First-principles data

According to PBE, the (11-20) surface of InGaP2 (R-3m) (7.6 Å film) has a DOS near EF (about ±0.2 eV) of 0.286 states/eV per atom. At the PBE+D2 level, Ti₃Co₃Ge₂Si (No. 143) (remark: doubtful: the average over energy may be far from the value at the Fermi level itself, and can even change the other way) shows a DOS near EF (about ±0.4 eV) of 0.737 states/eV per atom. At the LDA (VWN) level, a neutral Nb antisite on the Ta site (Nb_{Ta}) (site 2 of 2) in TaNbN₂ (No. 25) (24-atom cell) shows a DOS near EF (about ±0.4 eV) of 0.104 states/eV per atom. According to LDA, a vanadium-on-Si substitution (site 2 of 2) in TiSiC₂ (No. 156) (under +2% of biaxial strain in the (0001) plane (on the ordered crystal's own axes), 25% V) (remark: doubtful: the moment doesn't fit the electron count, so bands are partly filled on this k-mesh) has a total spin magnetic moment of the cell of 0.732 Bohr magnetons and a largest single-site spin moment (m_max) of 0.370 Bohr magnetons.